Simulation summary

Compound & Space group & System & Method & Remark & Result \\
\hline
wurtzite AlN & - & Li substitutional on Al adjacent to a S substitutional on N, spin-3/2 defect with charge +2 in a roughly C_3v configuration & DD-PBE0 on HSE06 geometries & the ground state is unsure & net unpaired spin on all aluminum atoms combined 0.05 electrons; net unpaired spin on all lithium atoms combined 0.10 electrons; net unpaired spin on all nitrogen atoms combined 2.69 electrons; net unpaired spin on all sulfur atoms combined 0.17 electrons \\
α-Al2O3 & R-3c & La on Al's site next to a vacancy of O, charge -1, spin 1/2, about C1 symmetry & PBEsol on HSE06 geometries & - & net unpaired spin on all aluminum atoms combined 0.40 electrons; net unpaired spin on all lanthanum atoms combined 0.34 electrons; net unpaired spin on all oxygen atoms combined 0.26 electrons \\